Crystal & System & Functional & Remark & Kr projectile depth at deepest penetration (from the topmost host atom, positive downward) [angstrom] & Minimum projectile–Cl separation during the impact [angstrom] & Minimum projectile–Si separation during the impact [angstrom] & Maximum Si recoil energy in the slab [eV] & Maximum Cl recoil energy in the slab [eV] \\
\hline
Cl-passivated 2×1 Si(100) surface with each dimer atom capped by a single Cl & one impact of a neutral 25 eV Kr atom, vertical incidence, aimed 0.1 Å from the highest Si, line passing 0.75 Å from an Cl at z = +1.9 Å and 0.10 Å from an Si at z = 0 (z up from the top), slab 0 K & r²SCAN molecular dynamics & one trajectory, not a mean & -0.40 & 1.92 & 2.50 & 2.00 & 13.60 \\